DFT results

rhombohedral ordered Mg0.25Hg0.25Zn0.5S (R3m) / r2SCAN (remark: without LO-TO splitting) / highest Γ-point phonon frequency 383 1/cm
orthorhombic SrLaCu4Si4 (Cmmm) / PET-OMAD-S (machine-learned potential) / polycrystalline transverse sound velocity 3.258 km s⁻¹ / elastic-constant Debye temperature TD 420.9 K